{"formula": "Bi₂OS₂", "sg": "P4/nmm", "case": "nanosheet, 1L", "xc": "PBE+D3(BJ)", "cleaving energy [J/m2]": 0.71}
{"formula": "NaFeO2", "sg": "C2/m", "xc": "DFT (PBE)", "a-axis lattice constant [Å]": 5.374, "lattice constant b [Å]": 3.013, "c [Å]": 5.664}
{"formula": "NbTaC", "case": "(112̄0)-cut slab, thickness ~9 Å, W replacing the outermost Ta atoms", "xc": "DFT (PBEsol)", "work function φ [eV]": 3.81}
{"formula": "Mo₂Nb (101̄0) surface", "sg": "P3̄m1", "case": "t_film = 11.6 Å", "xc": "DFT (PBEsol)", "D(E) averaged from about 0.2 eV below to about 0.2 eV above EF [states/eV per atom]": 0.765}
{"formula": "Hf3VO8", "sg": "C222", "xc": "PET-OMat-S (machine-learned potential)", "highest phonon frequency at q = 0 for the cell used in the calculation [cm^-1]": 802.8}
{"formula": "GaIn₃Se₃S", "sg": "Pm", "case": "nanosheet, 1L", "xc": "PBE+D3(BJ)", "me* [m₀]": 0.19}
{"formula": "L12 Fe₃Ge", "xc": "DFT (r2SCAN)", "magnetization M [μ_B/atom]": 1.94, "experiment": "saturation moment per atom = 1.65 μB (cubic)"}
{"formula": "Al₅GaInAs₇", "sg": "P1", "case": "neutral interstitial arsenic, 28 atoms/cell", "xc": "DFT (PBEsol)", "computed maximum bandgap in the neighbourhood of the Fermi energy [eV]": 0.214, "computed E_gap (HOMO-LUMO) [eV]": 0.000}
{"formula": "GeTi₂SnO₈", "sg": "R3m", "xc": "MS2", "remark": "doubtful: it includes the strain energy of another functional's geometry", "mixing energy relative to GeTi₃O₈ and GeSn₃O₈ in the R3m structure [meV per atom]": -9.475}
{"formula": "Ga₅InSe₆", "case": "nanosheet", "xc": "revPBE", "remark": "doubtful", "electron affinity (EA) [eV]": 3.42}
{"formula": "Ge₂SeTe", "sg": "Cm", "xc": "WC", "remark": "doubtful", "mh* (harmonic average over directions) [m₀]": 0.257}
{"formula": "wurtzite gallium(III) phosphide", "sg": "P6₃mc", "case": "neutral phosphorus monovacancy, 36-atom supercell, Ga-rich conditions", "xc": "DFT (PBEsol)", "defect formation enthalpy ΔHf [eV]": 2.61}